DFT results

α-cristobalite SiO2(101) with 4.9 single silanols per nm², band of the antisymmetric Zr-Cl stretch of Cl bonded to Zr (one mode per cell) at the reacting site after the step Hf-O-H* + ZrCl4 → Hf-O-ZrCl3* + HCl (earlier: HfCl4 binds at O-H and loses Cl as HCl, then H2O replaces the grafted group's Cl with OH, releasing HCl (three times)), 1.6 nm² cell by DFT-PBEsol (remark: not checked against measurements; the product may have lower forms) → integrated IR absorption intensity per cell, polarised along the surface normal 40 km/mol
silicon (100)-(2×1) surface with one NH₂ group and one hydrogen atom per dimer and the groups lined up on one side of the row, band of the scissor of NH2 bonded to Hf and Si (one mode per cell) at the reacting site after the step N-H* + HfCl4 → N-HfCl3* + HCl, computational cell 1.2 nm² in area by rev-vdW-DF2 (remark: not checked against measurements; the product may have lower forms) → integrated IR absorption intensity per cell, polarised along the surface normal 1.0 km/mol